Calculated properties

* hexagonal La2O3 [P-3m1], F on O's site next to a vacancy of La, charge -3, spin 1/2, on the O site with 4 La at a mean 2.39 Å, about Cs symmetry, nucleus: La with 7 O at 2.35 to 2.80 Å, 3.76 Å from the atom with the most spin, mean of 2 alike: r²SCAN on HSE06 geometries (remark: hardly checked against measurements for such a metal; the orbital term is left out, and may be large; the isotropic part lacks core polarization) ¹³⁹La isotropic hyperfine coupling constant -8.63 MHz, anisotropic ¹³⁹La hyperfine coupling constant b (A∥ = a + 2b) 3.45 MHz
* gas-phase dissociation LaEt3⁺ → LaEt2⁺ + C2H5: ωB97M-V//ωB97X-D3(BJ) (remark: not checked against measurements) dissociation energy at 0 K 0.74 eV